Calculated properties

formula; symmetry; system; method; result
MgBeSiO4; P21/c; no spin; r²SCAN; V/N 9.8 Å³/atom
monoclinic B2S3; Cc; -; HSE06; computed Eg (direct) 3.32 eV